Computed values

BH3 on H-terminated Si0.5Ge0.5(100)-(2×1), with one H per dimer atom, adsorbed as the whole molecule, 0.82 per square nanometre
functional: r2SCAN+rVV10
remark: one random arrangement of the alloy
net atoms-in-molecules (Bader) charge on the adsorbate: -0.04 e
adsorption-induced vacuum level shift: 0.23 eV